## In3P2As (Cm), Cm order with 39% unlike pairs
GGA-PBEsol results
calculated smallest direct gap: 0.254 eV

## orthorhombic Ga5PSb4 (#44)
PBEsol+D3 results
volume: 26.7 Å³/atom

## monoclinic Zn2GaAl3O8 (#8), +1.6% biaxial strain in the (100) plane
GGA-PBEsol results
remark: doubtful
hole mass (harmonic mean over directions): 1.470 m_e

## tetragonal Hf3ZrO8 (#115), -0.8% biaxial strain in the (100) plane
GGA-PBEsol results
remark: doubtful
hole mass (harmonic mean over directions): 1.135 m_e

## Sc2GaN3 (Immm)
GGA-PBE results
static dielectric constant: 111.1

## GeBiInSe4 (I-4m2)
GGA-PBE results
volume: 26.8 Å³/atom

## cubic Co2FeMg (#225)
r²SCAN results
remark: doubtful: it includes the strain energy of another functional's geometry
formation energy: 0.06 eV/atom

## rhombohedral K4ZnBiAs (#160), +1% biaxial strain in the (10-10) plane, other dimensions held
LDA results
calculated smallest direct gap: 0.350 eV

## tetragonal TiO2 (titanium dioxide) (#137), on the lattice of ZrO2
HSE03 results
calculated smallest direct gap: 3.164 eV
experiment: unstrained TiO2 (anatase, I41/amd): smallest direct gap = 3.5 eV

## tetragonal Cd2BeSSe2 (#119)
SevenNet-l3i5 (machine-learned potential) results
formation energy: -0.65 eV/atom

## trigonal Ga4TeSeS2 (#156)
PET-OMat-S+D3(BJ) (machine-learned potential) results
elastic constant C44: 8.75 GPa
Poisson's ratio (Hill average): 0.255

## orthorhombic InAl2P3 (#25), +3% uniaxial strain along [010]
GFN1-xTB (tight binding) results
energy relative to the unstrained cell: 5.235 meV/atom
uniaxial stress, positive in tension: 2.440 GPa